Simulation summary

Pd2InF8 (space group C2/m, No. 12), under uniaxial strain of +1% in the [010] direction by r2SCAN (remark: without LO-TO splitting) → highest optical phonon frequency at Γ 595 cm-1